The As_Si-H_i pair in NiSi (Pnma, orthorhombic) (MnP type structure, 96-site supercell, 2.61 Å apart, sharing 2 host neighbours, H beside 3 Ni and 2 Si) was studied in r2SCAN meta-GGA, where its shortest H-Ni interatomic distance equals 1.69 Å.